First-principles data

## Ga in place of one N atom 2.4 Å below the N-terminated ε-TaN(10-11) surface
RPBE on rescaled rev-vdW-DF2 geometries results
remark: the same calculation in rev-vdW-DF2 missed its lab check on pure metals
substitution energy of Ga for N, Ga from gaseous GaH₃ minus 3/2 H₂, N returned to gaseous NH₃ minus 3/2 H₂: 4.63 eV
energy of segregation from the corresponding site 4.8 Å deep to this site (negative if favorable): -0.75 eV

## Co(0001) (clean surface), surface Co atom (bonded to 9 Co, and to 2 C of the adsorbate; 0.2 Å above the adsorbate-free surface's top heavy atom) beside the adsorbed product of the step ZnEt* → Zn* + Et* (earlier: ZnEt2 dissociates at its bond to Et), coverage 1.19 per nm²
RPBE ΔSCF on r2SCAN+rVV10 geometries results
remark: its lab check passed, but had no case like this; its calibration, in a metal, may not carry over; the product may have lower forms; about the mean of a spin-split line
BE(Co 2p3/2) relative to the Fermi edge with single-line experimental calibration: 778.15 eV

## B1 CaO with 2 substitutional Zn on the Ca sublattice per 16-formula-unit supercell, one quasi-random cell, stress-free, space group Fmmm, pseudocubic axes a ≤ b ≤ c
DFT-LDA results
remark: not checked against measurements; functionals disagree on whether it's polar; includes local shifts around the defects
polarization P from ionic displacements and formal charges: 0.0 μC cm⁻²

## pre-reaction complex of the gas-phase protolysis MoO₂(OH)Cl + H₂O → MoO₂(OH)₂ + HCl, singlet
PW6B95-D3(BJ)//ωB97X-D3(BJ) results
remark: not checked against measurements
H − H(separated reactants) at 298 K: -32.3 kJ mol⁻¹